Calculated properties

Task: estimate the LAK result for Al7Ag2Ca3 (space group R-3m) (r2SCAN structure).
Answer: Fermi velocity averaged over the Fermi surface 7.49 ×10⁵ m/s

Task: estimate the r²SCAN result for hafnium-site tantalum (Ta_Hf) in tetragonal HfO2 (remark: this charge state isn't settled).
Answer: nearest-neighbour Ta–O distance, charge state -3 2.10 angstrom and Ta off-site displacement, q = -3 0.48 angstrom

Task: estimate the HSE06 on r2SCAN+rVV10 geometries result for polar orthorhombic Hf0.25Zr0.75O2 (S.G. 29, Pca21), 1.56% O site vacancies, uncompensated (stress-free, one quasi-random Zr24Hf8O63 cell, uniform polarization reversal with oxygen crossing the cation planes, through Pbcm).
Answer: calculated E_g (at the transition state) 2.65 eV

Q: What does ωB97M-V//ωB97X-D3(BJ) give for the vapor-phase elimination of atomic Cl from MnO2Cl to give MnO2 (remark: not checked against measurements; a ground state's spin is unsure)?
A: The bond dissociation energy at 0 K is 3.12 eV.

Task: estimate the HSE06 on r2SCAN+rVV10 geometries result for Pca2₁ Hf0.5Zr0.5O2 with 3.12% Ga on cation sites and 1.56% F on anion sites (stress-free, one quasi-random Zr16Hf15GaO63F cell) (remark: not checked against measurements).
Answer: calculated E_g (counting any defect levels) 5.67 eV

Task: estimate the a mean-field microkinetic model on rev-vdW-DF2 (worse than guessing on published processes) result for thermal ALD of TiAl on Al-terminated γ-TiAl(110) from Ti(N(CH3)2)2Cl2, then Al(N(CH3)2)3, then H2 (doses: 10 Pa for 2 s then 100 Pa for 10 s then 100 Pa for 10 s, with 5 s purges) (remark: this model missed its lab check; growth from the precursor alone may be false; the model has no sink for the precursor's carbon, so any that stays limits growth; saturation is unsure, as dense layers rebuild the surface; no growth of TiAl, with solid TiC favoured; that may be false, as this functional puts deposition too far uphill; not yet steady).
Answer: net Al loading per cycle at T = 300 °C 0.00 atoms/nm² and net Ti loading per cycle at T = 300 °C 0.0096 atoms/nm²

Q: What does rev-vdW-DF2 give for CH3NCCH on (010)-oriented ScSi with a mixed Sc/Si terminating layer (crystal axes chosen so that c < a < b)?
A: The shortest C–Sc bond length between adsorbate and surface is 2.33 angstrom, the shortest C–Si bond length between adsorbate and surface is 1.92 angstrom, the shortest N–Sc bond length between adsorbate and surface is 2.30 angstrom, the d_max(C-H) within the adsorbate is 1.11 angstrom, the C–C bond distance in the adsorbate is 1.40 angstrom and the d_max(C-N) within the adsorbate is 1.46 angstrom.

Q: What does vdW-DF2 give for tBuCOOH adsorbed on Ru(0001), with a quarter layer of O in hcp hollows (2×2) (coverage 0.99 per nm², intact)?
A: The shortest bond from adsorbate O to surface Ru is 2.22 angstrom.